Calculated properties

a mean-field microkinetic model on optB88-vdW//rev-vdW-DF2 (worse than guessing on published processes) predicts that thermal ALD of W on W(110) using WBr₅ and O₂ (doses: 10 Pa for 2 s then 100 Pa for 10 s, with 5 s purges) (remark: this model missed its lab check; saturation is unsure, as dense layers rebuild the surface; no growth of W, with solid W17O47 favoured; that may be false, as this functional puts deposition too far uphill; the outcome rests on a by-product's vapour pressure, which is very unsure) has a net GPC (W, 200 °C) of 0.00 atoms/nm².